Calculated properties

LaScTa2O8 (C2) (-1% biaxial strain in the (100) plane) was studied in PET-MAD-S 1.6+D3(BJ) (machine-learned potential), where its strain-induced change in total energy equals 2.279 meV atom⁻¹ and its average of the two in-plane principal stresses (tension taken as positive) equals -3.017 GPa.

ordered Zr₀.₅Ti₀.₅S₂ (P3̄m1, trigonal) (-1.5% biaxial strain in the (0001) plane) was studied in r2SCAN+D3(BJ), where its strain-induced change in total energy equals 5.646 meV atom⁻¹ and its average of the two in-plane principal stresses (tension taken as positive) equals -2.773 GPa.

indium antimonide (InSb) (-1% uniaxial strain along [110]) was studied in PET-OMAD-S+D3(BJ) (machine-learned potential), where its strain-induced change in total energy equals 0.626 meV atom⁻¹ and its axial stress under uniaxial loading (tensile positive) equals -0.605 GPa.

Within r2SCAN+rVV10, ordered Ga₀.₇₅Al₀.₂₅P₀.₂₅As₀.₇₅ (R3m, rhombohedral) (+2.4% biaxial strain in the (11-20) plane, other dimensions held) is found to have a strain-induced change in total energy of 14.59 meV atom⁻¹ and an average of the two in-plane principal stresses (tension taken as positive) of 4.210 GPa.

ordered In₀.₂₅Ga₀.₅Al₀.₂₅P (P4̄2m, tetragonal) (+0.5% biaxial strain in the (001) plane) was studied in GFN1-xTB (tight binding), where its strain-induced change in total energy equals 0.349 meV atom⁻¹ and its average of the two in-plane principal stresses (tension taken as positive) equals 0.488 GPa.

Within MACE-MPA-0 (machine-learned potential), Nb₃B₄ (Immm, orthorhombic) (-2.4% biaxial strain in the (100) plane, other dimensions held) is found to have a strain-induced change in total energy of 29.87 meV atom⁻¹ and an average of the two in-plane principal stresses (tension taken as positive) of -19.94 GPa.

Within PBEsol, ScGaN2 (R-3m) (+2.4% uniaxial strain along [11-20]) is found to have a strain-induced change in total energy of 4.722 meV atom⁻¹ and an axial stress under uniaxial loading (tensile positive) of 6.137 GPa.

orthorhombic SiS2 (Ibam) (+1.8% shear strain between [100] and [010]) was studied in r2SCAN+D3(BJ), where its strain-induced change in total energy equals 0.276 meV atom⁻¹ and its σ_shear equals 0.202 GPa.

zinc-blende beryllium sulfide (F4̄3m, cubic) (+2% biaxial strain in the (111) plane, other dimensions held) was studied in MACE-MPA-0 (machine-learned potential), where its strain-induced change in total energy equals 8.944 meV atom⁻¹ and its average of the two in-plane principal stresses (tension taken as positive) equals 4.621 GPa.

PdSrH₆ (R3̄m, rhombohedral) (-2.25% uniaxial strain along [0001]) was studied in MACE-MPA-0 (machine-learned potential), where its strain-induced change in total energy equals 0.676 meV atom⁻¹ and its axial stress under uniaxial loading (tensile positive) equals -0.926 GPa.

Sc2InGaN4 (Amm2) (-3.6% uniaxial strain along [100]) was studied in PBEsol, where its strain-induced change in total energy equals 10.10 meV atom⁻¹ and its axial stress under uniaxial loading (tensile positive) equals -6.546 GPa.

Within MEAM (force field), wurtzite AlN (P63mc) (-2.4% biaxial strain in the (11-20) plane, other dimensions held) is found to have a strain-induced change in total energy of 20.34 meV atom⁻¹ and an average of the two in-plane principal stresses (tension taken as positive) of -13.49 GPa.

Within r2SCAN, ordered AlAs₀.₅Sb₀.₅ (P4̄m2, tetragonal) (-1.5% uniaxial strain along [110]) is found to have a strain-induced change in total energy of 1.258 meV atom⁻¹ and an axial stress under uniaxial loading (tensile positive) of -1.012 GPa.

AlGa₂N₂P (Imm2, orthorhombic) (+1% biaxial strain in the (100) plane) was studied in WC, where its strain-induced change in total energy equals 2.548 meV atom⁻¹ and its average of the two in-plane principal stresses (tension taken as positive) equals 3.031 GPa.

Within r2SCAN, GaAlTe₃ (Cc, monoclinic) (+1% biaxial strain in the (100) plane) is found to have a strain-induced change in total energy of 1.168 meV atom⁻¹ and an average of the two in-plane principal stresses (tension taken as positive) of 0.559 GPa.

Ga₅InAs₆ (P31m, trigonal) (-1.5% uniaxial strain along [11-20]) was studied in PBEsol, where its strain-induced change in total energy equals 1.745 meV atom⁻¹ and its axial stress under uniaxial loading (tensile positive) equals -1.582 GPa.

InAuZr (F4̄3m, cubic) (-2.25% biaxial strain in the (111) plane, other dimensions held) was studied in LDA, where its strain-induced change in total energy equals 23.58 meV atom⁻¹ and its average of the two in-plane principal stresses (tension taken as positive) equals -7.769 GPa.

Within r2SCAN, ZnO (I4cm) (-3% biaxial strain in the (110) plane) is found to have a strain-induced change in total energy of 18.18 meV atom⁻¹ and an average of the two in-plane principal stresses (tension taken as positive) of -7.268 GPa.

AgK₂Cs₃Sb₂ (R3̄m, rhombohedral) (-3% biaxial strain in the (0001) plane) was studied in PET-OMAD-S (machine-learned potential), where its strain-induced change in total energy equals 9.078 meV atom⁻¹ and its average of the two in-plane principal stresses (tension taken as positive) equals -1.304 GPa.

Within PBEsol, AlBAs₂ (P4̄m2, tetragonal) (-1% biaxial strain in the (100) plane) is found to have a strain-induced change in total energy of 2.564 meV atom⁻¹ and an average of the two in-plane principal stresses (tension taken as positive) of -2.291 GPa.

Within r2SCAN, AlInO₃ (R3m, rhombohedral) (+1.5% uniaxial strain along [11-20], other dimensions held) is found to have a strain-induced change in total energy of 2.170 meV atom⁻¹ and an axial stress under uniaxial loading (tensile positive) of 4.645 GPa.

Within r2SCAN, ordered Ga₀.₂₅Al₀.₇₅N (C2/m, monoclinic) (-3% biaxial strain in the (001) plane, other dimensions held) is found to have a strain-induced change in total energy of 36.26 meV atom⁻¹ and an average of the two in-plane principal stresses (tension taken as positive) of -24.01 GPa.

ZnHfN2 (P3m1) (+3% uniaxial strain along [0001]) was studied in r2SCAN, where its strain-induced change in total energy equals 11.75 meV atom⁻¹ and its axial stress under uniaxial loading (tensile positive) equals 10.47 GPa.

Within r2SCAN, kesterite-type copper zinc germanium sulfide (-1.5% biaxial strain in the (110) plane) is found to have a strain-induced change in total energy of 4.169 meV atom⁻¹ and an average of the two in-plane principal stresses (tension taken as positive) of -2.427 GPa.